Simulation summary

When K₃PuP₂O₈ (P2₁/m) is calculated with r²SCAN, the electron DOS effective mass is 13 m_e, the electron effective density of states (Nc) at 300 K is 1.2e+21 per cm³, the energy distance to the next-lowest conduction band with the same spin orientation is 0.00 eV, the opposite-spin CB edge relative to the overall CB minimum is 1.60 eV, the mdh* is 20 m_e and the effective density of states in the valence band at 300 K is 2.2e+21 per cm³.
When Cr₂InRbO₈ (C2/m) is calculated with r²SCAN, the electron DOS effective mass is 6.1 m_e, the electron effective density of states (Nc) at 300 K is 3.8e+20 per cm³, the CB1–CB2 separation is 0.27 eV, the hole effective mass mh* is 4.2 m_e, the mdh* is 7.2 m_e and the effective density of states in the valence band at 300 K is 4.8e+20 per cm³.
We ran r²SCAN+U on V₁₂O₂₉ (P1̄) and found that its electron DOS effective mass is 3.2 m_e, its electron effective density of states (Nc) at 300 K is 1.4e+20 per cm³, its energy distance to the next-lowest conduction band with the same spin orientation is 0.19 eV, its opposite-spin CB edge relative to the overall CB minimum is 0.03 eV, its hole effective mass mh* is 1.9 m_e and its mdh* is 2.9 m_e.
When Zn2In2S5 (P63mc) is calculated with r²SCAN+rVV10, the electron DOS effective mass is 0.17 m_e, the electron effective density of states (Nc) at 300 K is 1.8e+18 per cm³, the CB1–CB2 separation is 0.20 eV, the hole effective mass mh* is 0.88 m_e, the mdh* is 2.2 m_e and the effective density of states in the valence band at 300 K is 8.1e+19 per cm³.
When InFeCsCl₆ (C2) is calculated with r²SCAN+U+rVV10, the electron DOS effective mass is 8.7 m_e, the electron effective density of states (Nc) at 300 K is 6.4e+20 per cm³, the energy distance to the next-lowest conduction band with the same spin orientation is 0.24 eV, the opposite-spin CB edge relative to the overall CB minimum is 0.15 eV, the hole effective mass mh* is 13 m_e and the mdh* is 11 m_e.
When CrCaP₂O₇ (P1̄) is calculated with r²SCAN+U, the electron DOS effective mass is 16 m_e, the electron effective density of states (Nc) at 300 K is 1.6e+21 per cm³, the energy distance to the next-lowest conduction band with the same spin orientation is 0.19 eV, the mdh* is 18 m_e, the effective density of states in the valence band at 300 K is 2e+21 per cm³ and the energy separation to the next valence band of the same spin is 0.00 eV.
We ran r²SCAN+U+rVV10 on Mn(NH3)2F2 (C2/m) and found that its electron DOS effective mass is 0.51 m_e, its electron effective density of states (Nc) at 300 K is 9.2e+18 per cm³, its energy distance to the next-lowest conduction band with the same spin orientation is 1.29 eV, its hole effective mass mh* is 3.5 m_e, its mdh* is 6.5 m_e and its effective density of states in the valence band at 300 K is 4.2e+20 per cm³.
We ran r²SCAN on In₃PtNa₄O₈ (C2/m) and found that its electron DOS effective mass is 0.99 m_e, its electron effective density of states (Nc) at 300 K is 2.5e+19 per cm³, its energy distance to the next-lowest conduction band with the same spin orientation is 0.40 eV, its hole effective mass mh* is 13 m_e, its mdh* is 11 m_e and its effective density of states in the valence band at 300 K is 9.6e+20 per cm³.
We ran r²SCAN+rVV10 on C₁₈H₂₂I₂N₂O₇ (C2) and found that its electron DOS effective mass is 6.6 m_e, its electron effective density of states (Nc) at 300 K is 4.3e+20 per cm³, its CB1–CB2 separation is 0.05 eV, its hole effective mass mh* is 10 m_e, its mdh* is 11 m_e and its effective density of states in the valence band at 300 K is 9.8e+20 per cm³.
We ran r²SCAN+U on CrCoNaF₆ (P3̄1c) and found that its electron DOS effective mass is 38 m_e, its electron effective density of states (Nc) at 300 K is 5.9e+21 per cm³, its energy distance to the next-lowest conduction band with the same spin orientation is 0.00 eV, its opposite-spin CB edge relative to the overall CB minimum is 0.01 eV, its mdh* is 39 m_e and its effective density of states in the valence band at 300 K is 6.2e+21 per cm³.
We ran r²SCAN on RhAuSe₂ (R3̄m) and found that its electron DOS effective mass is 0.99 m_e, its electron effective density of states (Nc) at 300 K is 2.5e+19 per cm³, its CB1–CB2 separation is 2.21 eV, its hole effective mass mh* is 0.97 m_e, its mdh* is 3.4 m_e and its effective density of states in the valence band at 300 K is 1.6e+20 per cm³.
When C14H8N2O4 (Pc) is calculated with r²SCAN+rVV10, the electron DOS effective mass is 8.3 m_e, the electron effective density of states (Nc) at 300 K is 6e+20 per cm³, the CB1–CB2 separation is 0.00 eV, the hole effective mass mh* is 3.0 m_e, the mdh* is 7.0 m_e and the effective density of states in the valence band at 300 K is 4.7e+20 per cm³.